First-principles data

polar Pca2₁ phase of Hf₀.₅Zr₀.₅O₂ with 6.25 cat.% Ga and compensating vacancies on 1.56% of O sites, σ = 0, Hf₁₅Zr₁₅Ga₂O₆₃ SQS (one configuration), monodomain, direction 1 = longest axis, direction 3 = +P defined from the fluorite structure; r2SCAN+rVV10 (remark: not checked against measurements); second-order elastic constant C44: 76 GPa; second-order elastic constant C55: 69 GPa; second-order elastic constant C66: 107 GPa
polar Pca2₁ phase of Hf₀.₅Zr₀.₅O₂ with 3.12 cat.% Mg and compensating vacancies on 1.56% of O sites, (001) film with εxx = εyy = +2% in the film plane, one quasirandom Zr₁₆Hf₁₅MgO₆₃ supercell, monodomain, index 1 for the long axis, index 3 for the polarization direction relative to fluorite; r2SCAN+rVV10 (remark: not checked against measurements); second-order elastic constant C44: 81 GPa; second-order elastic constant C55: 67 GPa; second-order elastic constant C66: 100 GPa
polar Pca2₁ phase of ZrO₂ with 3.12 cat.% Ca and compensating vacancies on 1.56% of O sites, (001) film with εxx = εyy = 0% in the film plane, one quasirandom Zr₃₁CaO₆₃ supercell, monodomain, index 1 for the long axis, index 3 for the polarization direction relative to fluorite; r2SCAN (remark: not checked against measurements); second-order elastic constant C44: 81 GPa; second-order elastic constant C55: 75 GPa; second-order elastic constant C66: 109 GPa
polar orthorhombic (Pca21) ZrO2 with Mg on 6.25% of the cation sites and compensating vacancies on 3.12% of the O sites, (001) film at 0% biaxial strain, one quasi-random Zr30Mg2O62 cell, single domain, axis 1 the long one and 3 along the polarization as counted from fluorite; r2SCAN+rVV10 (remark: not checked against measurements; the polar phase is strongly distorted); second-order elastic constant C44: 60 GPa; second-order elastic constant C55: 62 GPa; second-order elastic constant C66: 81 GPa
polar orthorhombic (Pca21) HfO2 with Al on 3.12% of the cation sites, Gd on 3.12% of the cation sites and compensating vacancies on 1.56% of the O sites, stress-free, one quasi-random Hf30AlGdO63 cell, single domain, axis 1 the long one and 3 along the polarization as counted from fluorite; PBEsol (remark: not checked against measurements); second-order elastic constant C44: 82 GPa; second-order elastic constant C55: 77 GPa; second-order elastic constant C66: 117 GPa
polar orthorhombic (Pca21) HfO2 with Pb on 9.38% of the cation sites and compensating vacancies on 4.69% of the O sites, stress-free, one quasi-random Hf29Pb3O61 cell, single domain, axis 1 the long one and 3 along the polarization as counted from fluorite; r2SCAN (remark: not checked against measurements); second-order elastic constant C44: 80 GPa; second-order elastic constant C55: 67 GPa; second-order elastic constant C66: 92 GPa
polar orthorhombic (Pca21) Hf0.5Zr0.5O2 with Al on 6.25% of the cation sites and compensating vacancies on 1.56% of the O sites, (111) film at +2% biaxial strain, one quasi-random Hf15Zr15Al2O63 cell, single domain, axis 1 the long one and 3 along the polarization as counted from fluorite; r2SCAN (remark: not checked against measurements); second-order elastic constant C44: 70 GPa; second-order elastic constant C55: 12 GPa; second-order elastic constant C66: 83 GPa
polar orthorhombic (Pca21) HfO₂ with Al on 6.25% of the cation sites and Ta on 6.25% of the cation sites, (001) film with εxx = εyy = 0% in the film plane, one quasirandom Hf₂₈Al₂Ta₂O₆₄ supercell, monodomain, index 1 for the long axis, index 3 for the polarization direction relative to fluorite; r2SCAN (remark: not checked against measurements); second-order elastic constant C44: 91 GPa; second-order elastic constant C55: 72 GPa; second-order elastic constant C66: 121 GPa
polar Pca2₁ phase of Hf₀.₅Zr₀.₅O₂ with 3.12 cat.% Zn and compensating vacancies on 1.56% of O sites, (001) film with εxx = εyy = -2% in the film plane, one quasirandom Zr₁₆Hf₁₅ZnO₆₃ supercell, monodomain, index 1 for the long axis, index 3 for the polarization direction relative to fluorite; r2SCAN+rVV10 (remark: not checked against measurements); second-order elastic constant C44: 88 GPa; second-order elastic constant C55: 94 GPa; second-order elastic constant C66: 138 GPa
polar orthorhombic (Pca21) HfO2 with Ti on 6.25% of the cation sites, (001) film at +1% biaxial strain, one quasi-random Hf30Ti2O64 cell, single domain, axis 1 the long one and 3 along the polarization as counted from fluorite; r2SCAN (remark: not checked against measurements); second-order elastic constant C44: 89 GPa; second-order elastic constant C55: 68 GPa; second-order elastic constant C66: 115 GPa
polar orthorhombic (Pca21) ZrO2 with La on 3.12% of the cation sites and Ta on 3.12% of the cation sites, stress-free, one quasi-random Zr30LaTaO64 cell, single domain, axis 1 the long one and 3 along the polarization as counted from fluorite; HSE06 (remark: not checked against measurements); second-order elastic constant C44: 87 GPa; second-order elastic constant C55: 77 GPa; second-order elastic constant C66: 116 GPa
polar orthorhombic (Pca21) Hf0.5Zr0.5O2 with La on 6.25% of the cation sites and compensating vacancies on 1.56% of the O sites, (111) film at -3% biaxial strain, one quasi-random Hf15Zr15La2O63 cell, single domain, axis 1 the long one and 3 along the polarization as counted from fluorite; r2SCAN+rVV10 (remark: not checked against measurements); second-order elastic constant C44: 84 GPa; second-order elastic constant C55: 78 GPa; second-order elastic constant C66: 113 GPa
polar o-Hf₀.₅Zr₀.₅O₂ with 12.5% of the cations replaced by Sn, σ = 0, Hf₁₄Zr₁₄Sn₄O₆₄ SQS (one configuration), monodomain, direction 1 = longest axis, direction 3 = +P defined from the fluorite structure; r2SCAN (remark: not checked against measurements); second-order elastic constant C44: 88 GPa; second-order elastic constant C55: 69 GPa; second-order elastic constant C66: 118 GPa
polar o-HfO₂ with 6.25% of the cations replaced by Si, (001) film with εxx = εyy = -2% in the film plane, one quasirandom Hf₃₀Si₂O₆₄ supercell, monodomain, index 1 for the long axis, index 3 for the polarization direction relative to fluorite; r2SCAN+rVV10 (remark: not checked against measurements); second-order elastic constant C44: 94 GPa; second-order elastic constant C55: 81 GPa; second-order elastic constant C66: 132 GPa
polar orthorhombic (Pca21) Hf₀.₅Zr₀.₅O₂ with Lu on 3.12% of the cation sites and Ta on 3.12% of the cation sites, σ = 0, Hf₁₅Zr₁₅LuTaO₆₄ SQS (one configuration), monodomain, direction 1 = longest axis, direction 3 = +P defined from the fluorite structure; r2SCAN (remark: not checked against measurements); second-order elastic constant C44: 91 GPa; second-order elastic constant C55: 87 GPa; second-order elastic constant C66: 128 GPa
polar Pca2₁ phase of HfO₂ with 6.25 cat.% Sr and compensating vacancies on 3.12% of O sites, σ = 0, Hf₃₀Sr₂O₆₂ SQS (one configuration), monodomain, direction 1 = longest axis, direction 3 = +P defined from the fluorite structure; r2SCAN+rVV10 (remark: not checked against measurements); second-order elastic constant C44: 92 GPa; second-order elastic constant C55: 82 GPa; second-order elastic constant C66: 113 GPa
polar orthorhombic (Pca21) ZrO2 with Ce on 6.25% of the cation sites, stress-free, one quasi-random Zr30Ce2O64 cell, single domain, axis 1 the long one and 3 along the polarization as counted from fluorite; PBEsol (remark: not checked against measurements); second-order elastic constant C44: 79 GPa; second-order elastic constant C55: 79 GPa; second-order elastic constant C66: 114 GPa
polar Pca2₁ phase of Hf₀.₇₅Zr₀.₂₅O₂ with 12.5 cat.% La and compensating vacancies on 3.12% of O sites, σ = 0, Hf₂₁Zr₇La₄O₆₂ SQS (one configuration), monodomain, direction 1 = longest axis, direction 3 = +P defined from the fluorite structure; r2SCAN+rVV10 (remark: not checked against measurements); second-order elastic constant C44: 68 GPa; second-order elastic constant C55: 62 GPa; second-order elastic constant C66: 85 GPa
polar orthorhombic (Pca21) HfO₂ with Gd on 6.25% of the cation sites and Nb on 6.25% of the cation sites, σ = 0, Hf₂₈Gd₂Nb₂O₆₄ SQS (one configuration), monodomain, direction 1 = longest axis, direction 3 = +P defined from the fluorite structure; PBEsol (remark: not checked against measurements); second-order elastic constant C44: 87 GPa; second-order elastic constant C55: 87 GPa; second-order elastic constant C66: 126 GPa
Ge-doped polar orthorhombic (Pca2_1) Hf₀.₅Zr₀.₅O₂ with Ge on 6.25% of the cation sites and uncompensated vacancies on 3.12% of the O sites, σ = 0, Hf₁₅Zr₁₅Ge₂O₆₂ SQS (one configuration), monodomain, direction 1 = longest axis, direction 3 = +P defined from the fluorite structure; LDA (remark: not checked against measurements); second-order elastic constant C44: 82 GPa; second-order elastic constant C55: 84 GPa; second-order elastic constant C66: 108 GPa
polar Pca2₁ phase of HfO₂ with 18.8 cat.% Y and compensating vacancies on 4.69% of O sites, σ = 0, Hf₂₆Y₆O₆₁ SQS (one configuration), monodomain, direction 1 = longest axis, direction 3 = +P defined from the fluorite structure; r2SCAN+rVV10 (remark: not checked against measurements; the polar phase is strongly distorted); second-order elastic constant C44: 76 GPa; second-order elastic constant C55: 64 GPa; second-order elastic constant C66: 85 GPa
Gd,Ge-codoped polar orthorhombic (Pca2_1) ZrO₂ with Gd on 6.25% and Ge on 3.12% of the cation sites and compensating vacancies on 1.56% of the O sites, σ = 0, Zr₂₉Gd₂GeO₆₃ SQS (one configuration), monodomain, direction 1 = longest axis, direction 3 = +P defined from the fluorite structure; HSE06 (remark: not checked against measurements); second-order elastic constant C44: 70 GPa; second-order elastic constant C55: 59 GPa; second-order elastic constant C66: 96 GPa
polar o-Hf₀.₂₅Zr₀.₇₅O₂ with 6.25% of the cations replaced by Ge, σ = 0, Zr₂₃Hf₇Ge₂O₆₄ SQS (one configuration), monodomain, direction 1 = longest axis, direction 3 = +P defined from the fluorite structure; PBEsol (remark: not checked against measurements); second-order elastic constant C44: 76 GPa; second-order elastic constant C55: 64 GPa; second-order elastic constant C66: 102 GPa
polar orthorhombic (Pca21) HfO2, (001) film at -2% biaxial strain, single domain, axis 1 the long one and 3 along the polarization as counted from fluorite; r2SCAN (remark: not checked against measurements); second-order elastic constant C44: 102 GPa; second-order elastic constant C55: 108 GPa; second-order elastic constant C66: 158 GPa
polar orthorhombic (Pca21) ZrO2 with Sn on 3.12% of the cation sites and uncompensated vacancies on 1.56% of the O sites, stress-free, one quasi-random Zr31SnO63 cell, single domain, axis 1 the long one and 3 along the polarization as counted from fluorite; PBEsol (remark: not checked against measurements); second-order elastic constant C44: 78 GPa; second-order elastic constant C55: 79 GPa; second-order elastic constant C66: 110 GPa
polar Pca2₁ phase of Hf₀.₅Zr₀.₅O₂ with 6.25 cat.% Lu and compensating vacancies on 1.56% of O sites, (001) film with εxx = εyy = -2% in the film plane, one quasirandom Hf₁₅Zr₁₅Lu₂O₆₃ supercell, monodomain, index 1 for the long axis, index 3 for the polarization direction relative to fluorite; r2SCAN+rVV10 (remark: not checked against measurements); second-order elastic constant C44: 90 GPa; second-order elastic constant C55: 94 GPa; second-order elastic constant C66: 136 GPa
polar o-ZrO₂ with 6.25% of the cations replaced by Ge, (001) film with εxx = εyy = -2% in the film plane, one quasirandom Zr₃₀Ge₂O₆₄ supercell, monodomain, index 1 for the long axis, index 3 for the polarization direction relative to fluorite; LDA (remark: not checked against measurements); second-order elastic constant C44: 84 GPa; second-order elastic constant C55: 88 GPa; second-order elastic constant C66: 134 GPa
polar orthorhombic Hf₀.₅Zr₀.₅O₂ doped with 6.25% Y (cation-site basis) with both compensating (1.56%) and uncompensated (3.12%) vacancies on the O sites, σ = 0, Hf₁₅Zr₁₅Y₂O₆₁ SQS (one configuration), monodomain, direction 1 = longest axis, direction 3 = +P defined from the fluorite structure; HSE06 (remark: not checked against measurements); second-order elastic constant C44: 84 GPa; second-order elastic constant C55: 71 GPa; second-order elastic constant C66: 109 GPa
polar orthorhombic (Pca21) ZrO2 with Al on 6.25% of the cation sites and F on 3.12% of the anion sites, stress-free, one quasi-random Zr30Al2O62F2 cell, single domain, axis 1 the long one and 3 along the polarization as counted from fluorite; r2SCAN (remark: not checked against measurements); second-order elastic constant C44: 74 GPa; second-order elastic constant C55: 61 GPa; second-order elastic constant C66: 100 GPa
polar Pca2₁ phase of ZrO₂ with 9.38 cat.% Ca and compensating vacancies on 4.69% of O sites, σ = 0, Zr₂₉Ca₃O₆₁ SQS (one configuration), monodomain, direction 1 = longest axis, direction 3 = +P defined from the fluorite structure; r2SCAN+rVV10 (remark: not checked against measurements; the polar phase is strongly distorted); second-order elastic constant C44: 66 GPa; second-order elastic constant C55: 63 GPa; second-order elastic constant C66: 77 GPa
polar o-Hf₀.₅Zr₀.₅O₂ co-doped with cation-site Nb (6.25%) and anion-site N (3.12%), σ = 0, Hf₁₅Zr₁₅Nb₂O₆₂N₂ SQS (one configuration), monodomain, direction 1 = longest axis, direction 3 = +P defined from the fluorite structure; r2SCAN (remark: not checked against measurements); second-order elastic constant C44: 90 GPa; second-order elastic constant C55: 85 GPa; second-order elastic constant C66: 124 GPa
polar orthorhombic (Pca21) Hf0.5Zr0.5O2 with Ba on 3.12% of the cation sites and compensating vacancies on 1.56% of the O sites, (111) film at -1% biaxial strain, one quasi-random Zr16Hf15BaO63 cell, single domain, axis 1 the long one and 3 along the polarization as counted from fluorite; r2SCAN+rVV10 (remark: not checked against measurements); second-order elastic constant C44: 92 GPa; second-order elastic constant C55: 93 GPa; second-order elastic constant C66: 125 GPa